DFT results

compound & space group & system & functional & remark & Em (3D diffusion, without ZPE) [eV] & energy barrier to diffusion in 3D with zero-point vibrational energy from r2SCAN [eV] \\
\hline
MoP & P-6m2 & C migration by the interstitial mechanism & r²SCAN+rVV10 on rescaled r²SCAN geometries & not checked against measurements & 1.84 & 1.83 \\